1. CoAl (cobalt monoaluminide) (R-3m, rhombohedral), biaxially strained by +2% in the (0001) plane: PBEsol strain normal to the (0001) plane -1.101 %
2. Bi1 Sb3 Te6 (R3m, rhombohedral), biaxially strained by +0.5% in the (0001) plane: PBE+D3(BJ) strain normal to the (0001) plane -0.529 %
3. hexagonal BaVSe3, biaxially strained by -1% in the (0001) plane: PBE strain normal to the (0001) plane 0.743 %
4. Co3 Ge1 Pd1 Si3 (R3, rhombohedral), biaxially strained by +2% in the (0001) plane: PBE strain normal to the (0001) plane -1.474 %
5. C4 Ge1 Pb2 Si3 (P3m1, trigonal), biaxially strained by +0.75% in the (0001) plane: rev-vdW-DF2 strain normal to the (0001) plane -0.060 %
6. Mo1 S4 Ta1 (P-6m2, hexagonal), biaxially strained by +1% in the (0001) plane: PBE+D3(BJ) strain normal to the (0001) plane -0.237 %
7. Bi1 Li2 Nb1 O6 (R3, rhombohedral), biaxially strained by -1% in the (0001) plane: PBEsol strain normal to the (0001) plane 0.690 %
8. InGa2AlSe4 (P3m1), -2% biaxial strain in the (0001) plane: PBE+D3(BJ) strain normal to the (0001) plane 1.133 %
9. C2 N3 Nb2 W3 (P-6m2, hexagonal), biaxially strained by +2% in the (0001) plane: r2SCAN strain normal to the (0001) plane -0.788 %
10. NiAl3 (R-3m), +1.5% biaxial strain in the (0001) plane: PBEsol strain normal to the (0001) plane -1.164 %
11. Ga1 In2 P3 (P3m1, trigonal), biaxially strained by -1% in the (0001) plane: PBE strain normal to the (0001) plane 0.538 %
12. PbSnSeTe (R3m), -1.2% biaxial strain in the (0001) plane: PBEsol strain normal to the (0001) plane 1.281 %
13. ordered AlSe0.75S0.25 (P3m1, trigonal), biaxially strained by -1.5% in the (0001) plane: PBE+D3(BJ) strain normal to the (0001) plane 0.787 %
14. TiTaC2 (R-3m), +0.5% biaxial strain in the (0001) plane: PBEsol strain normal to the (0001) plane -0.322 %
15. Bi1 Li4 O12 Ta1 V2 (R3, rhombohedral), biaxially strained by +1.6% in the (0001) plane: PBEsol strain normal to the (0001) plane -0.831 %
16. S3 Se1 Sn1 Ti1 (P3m1, trigonal), biaxially strained by +1.6% in the (0001) plane: PBE+D3(BJ) strain normal to the (0001) plane -1.188 %
17. Al1 As3 Ga2 (P3m1, trigonal), biaxially strained by +3% in the (0001) plane: PBEsol strain normal to the (0001) plane -1.463 %
18. Bi5SbSe2Te7 (P3m1), +0.5% biaxial strain in the (0001) plane: r2SCAN+D3(BJ) strain normal to the (0001) plane -0.565 %
19. C2 Si1 W1 (P6_3mc, hexagonal), biaxially strained by +3% in the (0001) plane: PBE strain normal to the (0001) plane -1.655 %
20. InGaAl2O6 (R3), +1% biaxial strain in the (0001) plane: PBE strain normal to the (0001) plane -0.646 %
21. Be2 Cl1 N2 Y1 (P-6m2, hexagonal), biaxially strained by -1.6% in the (0001) plane: PBE strain normal to the (0001) plane 0.168 %
22. ordered Ta0.375Nb0.625N (P3m1, trigonal), biaxially strained by +1.5% in the (0001) plane: r2SCAN strain normal to the (0001) plane -0.490 %
23. InAl5N5Sb (P3m1), -2% biaxial strain in the (0001) plane: PBEsol strain normal to the (0001) plane 1.774 %
24. 21R-carborundum, biaxially strained by +0.8% in the (0001) plane: PBEsol strain normal to the (0001) plane -0.166 %
25. WNbO4 (P-6m2), -3% biaxial strain in the (0001) plane: PBE+D3(BJ) strain normal to the (0001) plane 1.254 %
26. Bi3SbTe6 (R3m), +2% biaxial strain in the (0001) plane: PBE+D3(BJ) strain normal to the (0001) plane -2.168 %
27. C3 Ge4 Si7 (R3m, rhombohedral), biaxially strained by -2% in the (0001) plane: PBE strain normal to the (0001) plane 1.127 %
28. Al2 Bi1 Lu1 O6 (R3, rhombohedral), biaxially strained by -2.4% in the (0001) plane: PBE strain normal to the (0001) plane 1.499 %
29. Mg2 O3 Zn1 (P-3m1, trigonal), biaxially strained by -1% in the (0001) plane: PBEsol strain normal to the (0001) plane 0.873 %
30. Ga1 In1 O3 (R-3, rhombohedral), biaxially strained by -2.4% in the (0001) plane: PBEsol strain normal to the (0001) plane 2.200 %
31. K2TeO3 (potassium tellurate(IV)) (P-3, trigonal), biaxially strained by -3% in the (0001) plane: PBEsol strain normal to the (0001) plane 1.907 %
32. Al1 As1 Ga1 N1 (P3m1, trigonal), biaxially strained by -3% in the (0001) plane: r2SCAN strain normal to the (0001) plane 1.456 %